DFT results

Compound & Space group & Theory & Result & experimental value \\
\hline
ordered Ga$_{0.5}$Al$_{0.5}$N & Pmc2$_{1}$ & r²SCAN & band-gap shift per unit pressure 39.1 meV/GPa; calculated change in band gap per unit volumetric strain -7.98 eV; calculated dE_g^dir/d ln V -7.98 eV; incompressibility K 204 GPa & Ga0.5Al0.5N (alloy, P63mc): pressure slope of the gap 40 meV/GPa \\
AgNa$_{4}$Br$_{5}$ & Immm & r²SCAN+rVV10 & band-gap shift per unit pressure 39.5 meV/GPa; calculated change in band gap per unit volumetric strain -1.11 eV; calculated dE_g^dir/d ln V -2.19 eV; incompressibility K 28.1 GPa & - \\
Hf$_{7}$CeO$_{16}$ & P1 & r²SCAN & band-gap shift per unit pressure 19.4 meV/GPa; calculated change in band gap per unit volumetric strain -4.09 eV; incompressibility K 210 GPa & - \\
Ti$_{2}$ON$_{2}$ & P1 & r²SCAN & band-gap shift per unit pressure -4.1 meV/GPa; calculated change in band gap per unit volumetric strain 0.94 eV; calculated dE_g^dir/d ln V 0.94 eV; incompressibility K 231 GPa & - \\
Mg4Mo2O9 & C2/c & r²SCAN+U & band-gap shift per unit pressure -3.1 meV/GPa; calculated change in band gap per unit volumetric strain 0.48 eV; slope of ln(magnetic moment) vs. ln(volume) 0.28; incompressibility K 155 GPa & - \\
KCo(HCO2)3 & P6322 & r²SCAN+U & band-gap shift per unit pressure -19.7 meV/GPa; calculated change in band gap per unit volumetric strain 0.66 eV; calculated dE_g^dir/d ln V 0.55 eV; slope of ln(magnetic moment) vs. ln(volume) 0.00; incompressibility K 33.2 GPa & - \\
BiCaSbO$_{6}$ & P-31c & r²SCAN & band-gap shift per unit pressure 28.5 meV/GPa; calculated change in band gap per unit volumetric strain -2.51 eV; calculated dE_g^dir/d ln V -2.70 eV; incompressibility K 87.9 GPa & - \\
clinopyroxene MgGeO$_{3}$ & C2/c & r²SCAN & band-gap shift per unit pressure 26.0 meV/GPa; calculated change in band gap per unit volumetric strain -3.23 eV; calculated dE_g^dir/d ln V -3.27 eV; incompressibility K 124 GPa & bulk modulus 131 GPa (high-clinoenstatite, elastic wave velocity) \\
FeTlBr$_{3}$ & Pnma & r²SCAN+U+rVV10 & band-gap shift per unit pressure -98.3 meV/GPa; calculated change in band gap per unit volumetric strain 2.76 eV; calculated dE_g^dir/d ln V 3.04 eV; slope of ln(magnetic moment) vs. ln(volume) 0.02; incompressibility K 28.1 GPa & - \\
Mg3CdO4 & Cmmm & r²SCAN & band-gap shift per unit pressure 33.4 meV/GPa; calculated change in band gap per unit volumetric strain -5.33 eV; calculated dE_g^dir/d ln V -6.14 eV; incompressibility K 159 GPa & - \\
CrZn$_{2}$MgN$_{4}$ & Pmn2$_{1}$ & r²SCAN & band-gap shift per unit pressure 3.5 meV/GPa; calculated change in band gap per unit volumetric strain -0.55 eV; calculated dE_g^dir/d ln V -1.50 eV; incompressibility K 157 GPa & - \\
C$_{12}$H$_{12}$F$_{12}$ & P-1 & r²SCAN+rVV10 & band-gap shift per unit pressure -35.1 meV/GPa; calculated change in band gap per unit volumetric strain 0.45 eV; calculated dE_g^dir/d ln V 0.06 eV; incompressibility K 12.7 GPa & - \\
C18H38N4O7 & C2 & r²SCAN+rVV10 & band-gap shift per unit pressure 8.3 meV/GPa; calculated change in band gap per unit volumetric strain -0.10 eV; calculated dE_g^dir/d ln V 0.05 eV; incompressibility K 12.6 GPa & - \\
skutterudite Co2Ge3S3 & R-3 & r²SCAN & band-gap shift per unit pressure 1.1 meV/GPa; calculated change in band gap per unit volumetric strain -0.13 eV; incompressibility K 119 GPa & - \\
VZnP$_{2}$O$_{7}$ & P2$_{1}$/c & r²SCAN+U & band-gap shift per unit pressure -4.4 meV/GPa; calculated change in band gap per unit volumetric strain 0.56 eV; calculated dE_g^dir/d ln V 0.56 eV; slope of ln(magnetic moment) vs. ln(volume) 0.06; incompressibility K 129 GPa & - \\
La6MnSn2S14 & P3 & r²SCAN & band-gap shift per unit pressure -5.4 meV/GPa; calculated change in band gap per unit volumetric strain 0.32 eV; slope of ln(magnetic moment) vs. ln(volume) 0.00; incompressibility K 58.6 GPa & - \\